According to vdW-DF3-opt2, Zr2Ti3Ni2 (110) (C2/m) (14.3 Å slab) has an E_vac − EF of 4.08 eV.

At the MS-PBEl level, CuTiGe (Pnma) shows an electronic DOS in a window of about ±0.4 eV centered on the Fermi energy of 0.585 states/eV per atom.

At the GGA-PBEsol level, ordered Hf0.5Ti0.5TaSi (Pmc21) shows a polycrystalline longitudinal sound velocity of 5.661 km s⁻¹, a polycrystalline shear wave velocity of 3.385 km s⁻¹ and a Debye temperature ΘD from the average sound velocity of 441.3 K.

At the r²SCAN level, a neutral O vacancy (site 5 of 6) in a sheet of HBiSe2O6 (30-atom cell, from the pure elements) shows a formation energy E_f of 2.32 eV.

At the r²SCAN level, ordered W0.5Mo0.5GeSi (010) (Amm2) (6.9 Å slab) shows a theoretical energy band gap of 0.00 eV.

At the r²SCAN+SOC level, a Zr_Hf center (site 1 of 5) in ordered Hf3In0.75Ga0.25 (P4/mmm) (1-in-24 replacement) shows an electronic DOS in a window of about ±0.4 eV centered on the Fermi energy of 0.803 states/eV per atom.

According to GAM, a Se_Te⁰ center (site 1 of 2) in ordered GeSe0.25Te0.75 (Pm) (32-atom cell, chemical potentials of the pure elements) (remark: doubtful: it includes the strain energy of another functional's geometry) has a formation energy E_f of -0.49 eV.

According to GFN1-xTB (tight binding), GeC7 (Cm) has a volume per atom of 7.2 Å³/atom.

According to AM05, NiCu2Al (100) (I4/mmm) (3.5 Å slab) has a theoretical energy band gap of 0.00 eV.

At the r²SCAN+rVV10 level, a Ga_Ge center (next to 1 S) in ordered GeS0.5Te0.5 (Pmc21) (1-in-16 replacement) shows an a-axis length of 3.869 Å, a b lattice parameter of 4.540 Å, a unit-cell edge length c of 11.22 Å, a mean distance between the dopant and the closest atom of 2.362 Å and a volume change per atom of -0.756 %.

According to HSE, a C_Ge center in SnGeSi (I-4m2) (25% C-doped) has a theoretical largest gap near EF of 0.357 eV and a theoretical energy separation between the highest filled and lowest empty states of 0.357 eV.

At the r²SCAN level, strontium dioxide (Cmcm) shows a ΔHf of -2.04 eV per atom. Experiment gives SrO2 (I4/mmm) a formation enthalpy of -153.6 kcal/mol (298 K).